Simulation summary

Crystal; System; Functional; Remark; E_vac − E_VBM [eV]
RuI3; sheet; HSE06; doubtful; 6.04